{"compound": "La3NiSiS7", "space_group": "No. 1", "method": "r2SCAN meta-GGA", "average electron effective mass [m_e]": 19.00}
{"compound": "germanium tetrafluoride (GeF4)", "space_group": "No. 139", "method": "r2SCAN+rVV10", "average electron effective mass [m_e]": 0.66}
{"compound": "C6H3Br3O2", "space_group": "No. 19", "method": "r2SCAN+rVV10", "average electron effective mass [m_e]": 1.00}
{"compound": "SrAc2S4", "space_group": "I-42d", "method": "r2SCAN+rVV10", "average electron effective mass [m_e]": 0.60}
{"compound": "Rb3BiPu2O9", "space_group": "No. 156", "method": "r2SCAN meta-GGA", "average electron effective mass [m_e]": 6.00}
{"compound": "Na2HfGeSe4", "space_group": "No. 10", "method": "r2SCAN meta-GGA", "average electron effective mass [m_e]": 0.58}
{"compound": "iron(III) fluoride (FeF3)", "space_group": "No. 12", "method": "r2SCAN+U+rVV10", "average electron effective mass [m_e]": 46.00}
{"compound": "SrGa2Te4", "space_group": "No. 87", "method": "r2SCAN+rVV10", "average electron effective mass [m_e]": 0.28}